We ran PBEsol on a (101̄0)-oriented Cu₃Ca₂Ge surface [P6₃/mmc, #194] (9.2 Å film) and found that its surface energy is 0.92 J m-2.
We ran PBEsol+D3 on KCdFBrCl [Pm] and found that its m_e* is 0.46 mₑ.
When Cd3Zn2Te4Se [Cm] is calculated with PBEsol, the formation energy from the elements is -0.41 eV/atom.
When a (101̄0) slab of Cu₂LaMg (about 8 Å thick, with Co for the outermost Cu) is calculated with HSE06 (remark: doubtful), the E_vac − E_F is 2.95 eV.
When BeO₂ [Pa3̄, #205] is calculated with MACE-MPA-0 (machine-learned potential), the formation energy from the elements is -1.34 eV/atom.
We ran HSE06 on neutral interstitial cobalt in CoRb₂Se₂ [Ibam, #72] (30-atom cell) (remark: not the ground state) and found that its calculated largest eigenvalue gap in the neighborhood of the Fermi level is 1.984 eV, its calculated energy gap between occupied and unoccupied states is 1.984 eV, its total spin magnetic moment of the cell is 19 Bohr magnetons and its maximum local spin moment is 2.589 Bohr magnetons.
We ran r2SCAN on substitutional hafnium on the aluminum site in B2 AlCo [Pm3̄m, #221] (3.7% Hf) and found that its length of lattice vector a is 2.837 Å, its average distance from the dopant site to its 8 nearest neighbors is 2.514 Å and its volume change per atom is 1.491 %.
When neutral interstitial calcium in CoCa₅O₆ [C2/m, #12] (36-atom cell) is calculated with r2SCAN, the maximum host-atom displacement is 2.479 Å.
When Ca3N2 [C2/m] is calculated with HSE12s, the calculated minimum direct band gap is 2.494 eV. Measurements on Ca3N2 (α, anti-bixbyite, Ia-3) find a band gap of 1.55 eV.
We ran r2SCAN on Ni substituting for Cu in CuAlSnSe4 [Imma] (1 in 4) and found that its length of lattice vector a is 7.540 Å, its b lattice parameter is 7.699 Å, its unit-cell edge length c is 10.76 Å, its average distance from the dopant site to its 4 nearest neighbors is 2.410 Å and its volume change per atom is -0.055 %.
When substitutional antimony on the tantalum site in Ta₄Ba₃O₁₂ [Im3̄m, #229] (1 in 8) is calculated with optB88-vdW, the mean density of states in a window of roughly ±0.4 eV centred on E_F is 0.096 states/eV per atom.
We ran r2SCAN on a (100)-oriented Mo₄Ta₅ surface [I4/mmm, #139] (9.6 Å film) and found that its mean density of states in a window of roughly ±0.2 eV centred on E_F is 0.898 states/eV per atom.
We ran HSEsol on a (100)-oriented BaHAt surface [P4/nmm, #129] (9.4 Å film) and found that its ionisation energy is 5.15 eV.
When neutral neon at an interstitial site in In₂CdGeO₆ [R3, #146] (40-atom cell) is calculated with HLE17, the calculated largest eigenvalue gap in the neighborhood of the Fermi level is 1.825 eV and the calculated energy gap between occupied and unoccupied states is 1.825 eV.
We ran PBEsol on VHfO₄ [P2/c, #13] (remark: without LO-TO splitting) and found that its highest-frequency Γ mode without LO–TO splitting is 779 1/cm.
We ran HSE06 on the (110) surface of Zr4NiZn3 [P4/mmm] (11.5 Å film) and found that its E_vac − E_F is 4.10 eV.